ZrPCl in P-4m2 by GGA-PBEsol => hole effective mass (harmonic mean over directions) 0.915 mₑ
beta-tridymite silicon dioxide, -1% biaxial strain in the (11-20) plane by PBE+D4 (remark: doubtful) => hole effective mass (harmonic mean over directions) 1.512 mₑ